* In6NSb2PAs2 (space group Cm): HSE06 (remark: doubtful: it includes the strain energy of another functional's geometry) ΔH_mix relative to In6NP3As2 (Cm) and In6NSb3As2 (Cm) 9.830 meV atom⁻¹